[DD-RSH-CAM] tetragonal MoNa4O4Te (P-42m), against: GaAs: calculated band gap by DD-RSH-CAM = 4.38 eV
[r2SCAN] tetragonal BeCN2 (I-4m2): net moment = 0.00 μB/atom
[r2SCAN] tetragonal AuCoTa2 (P4/nmm): density = 15.94 g/cm³, energy above competing phases = 81 meV/atom, cohesive energy = 6.11 eV/atom, states at Fermi level = 0.58 per eV per atom
[r2SCAN] Ba2PtAu2 (Cmce): bulk modulus = 60 GPa
[HSE06] tetragonal RhLaC2 (P41): energy of formation = -0.47 eV/atom
[r²SCAN+rVV10] orthorhombic silicon(IV) selenide (Ibam): shear modulus = 7 GPa, Young's modulus = 18 GPa
[HSE06] orthorhombic Al3SbTe3 (Pmm2): calculated band gap = 1.43 eV
[r2SCAN] hexagonal Nb3CaO6 (P6322), (0001) surface: work function = 1.15 eV
[r2SCAN] MgHf2N3 (Immm), (001) surface: surface energy = 1.52 J/m2
[r²SCAN+rVV10] orthorhombic Cu4Ag13Te3I15 (Pmm2), (031) surface: surface energy = 0.20 J/m2
[r²SCAN+U] CoGeTeO6 (P-421m): energy of formation = -1.43 eV/atom
[PBEsol] orthorhombic IrBaSi (Cmce): net moment = 0.00 μB/atom
[r2SCAN] Li2Mg5Ga4Te12 (P1): shear modulus = 12 GPa, Young's modulus = 29 GPa
[HSEsol] tetragonal SnMg7Ag16Ge8Se32 (P-4): calculated band gap with spin-orbit coupling = 0.85 eV, density = 5.23 g/cm³, energy above competing phases = 21 meV/atom
[HSE06] tetragonal ordered In0.5Al0.5S (I4/mcm): calculated least direct gap = 0.71 eV, density = 3.64 g/cm³, energy above competing phases = 71 meV/atom
[r²SCAN+rVV10] monoclinic Pt2PdLa2Ba (P21/m): bulk modulus = 66 GPa